Calculated properties

According to rev-vdW-DF2, the band of the Si-O stretch of OH bonded to Si (mixed with the motion of the slab's own bonds; bend of OH bonded to Si; the lower in wavenumber of 2 such; one mode per cell) at the reacting site after the step O-HfI3* + H2S → O-HfI2(SH)* + HI (earlier: HfI4 binds at O-H and loses I as HI) on alpha-cristobalite SiO₂ (101) surface carrying 4.9 × 10¹⁴ single silanols/cm² (1.6 nm² per periodic cell) (remark: the product may have lower forms) has an average length of the stretching bonds of 1.628 Å.